DFT results

We ran DFT-r2SCAN on the TiRh2Pt5BeSi (114) surface in No. 107 and found that its surface energy per unit area is 2.1 J/m2.
We ran r²SCAN+rVV10 on the (110) surface of HgZnTe2 in I-42d and found that its surface energy per unit area is 0.3 J/m2.
When the L12-ordered Fe3Pt (110) surface is calculated with DFT-r2SCAN, the surface energy per unit area is 2.1 J/m2.
We ran DFT-r2SCAN on the Ag2InGaTe4 (100) surface in No. 82 (remark: perhaps lowered by a distortion) and found that its surface energy per unit area is 0.5 J/m2.
We ran r²SCAN+U on the (111) face of dimolybdenum trioxide (Mo2O3) in No. 206 and found that its surface energy per unit area is 1.2 J/m2.
We ran DFT-r2SCAN on the AlGe2Si2As (010) surface in No. 44 and found that its surface energy per unit area is 0.8 J/m2.
When the (110) face of sodium monoxide (Na2O) in No. 225 is calculated with DFT-r2SCAN, the surface energy per unit area is 0.6 J/m2.
We ran DFT-r2SCAN on the CaMg4SnBi2 (10-14) surface in No. 166 and found that its surface energy per unit area is 0.5 J/m2.
We ran DFT-PBEsol on the (121) surface of YZrTaN4 in Pnma and found that its surface energy per unit area is 1.7 J/m2.
We ran DFT-r2SCAN on the (116) surface of TiAl7 in P4/mmm and found that its surface energy per unit area is 1.2 J/m2.
We ran DFT-r2SCAN on the BaMg4SnSb2 (0001) surface in No. 166 and found that its surface energy per unit area is 0.6 J/m2.
We ran DFT-r2SCAN on the ScMn2Co4Ga (111) surface in No. 123 and found that its surface energy per unit area is 2.0 J/m2.
We ran r²SCAN+U on the CrTiNbO6 (100) surface in No. 113 and found that its surface energy per unit area is 1.2 J/m2.
When the Cs2Te2S (110) surface in No. 4 is calculated with r²SCAN+rVV10, the surface energy per unit area is 0.3 J/m2.
When the Pt3P3S3Cl (310) surface in No. 9 is calculated with DFT-r2SCAN, the surface energy per unit area is 0.8 J/m2.
We ran DFT-r2SCAN on the (111) surface of NbGe2 in Cmcm and found that its surface energy per unit area is 0.8 J/m2.
We ran DFT-r2SCAN on the Li3Mn3Sn2 (111) surface in No. 65 and found that its surface energy per unit area is 0.8 J/m2.
When the BaAg2Se2 (011) surface in No. 62 is calculated with r²SCAN+rVV10, the surface energy per unit area is 0.7 J/m2.
We ran DFT-r2SCAN on the (30-31) surface of SrCo2Ga3Al6 in P6/mmm (no spin) and found that its surface energy per unit area is 1.3 J/m2.
We ran r²SCAN+rVV10 on the TlCu3In6SiTe13 (10-1) surface in No. 1 and found that its surface energy per unit area is 0.4 J/m2.
When the TbFe6Ge4 (01-12) surface in No. 166 is calculated with DFT-r2SCAN, the surface energy per unit area is 1.3 J/m2.
When the Ca3YO4 (31-1) surface in No. 12 is calculated with DFT-r2SCAN, the surface energy per unit area is 0.7 J/m2.
We ran DFT-r2SCAN on the Ra2SiO4 (0001) surface in No. 164 (remark: may be polar) and found that its surface energy per unit area is 1.2 J/m2.
We ran DFT-r2SCAN on the (10-1) surface of Sr3CaB8O16 in P2 and found that its surface energy per unit area is 0.6 J/m2.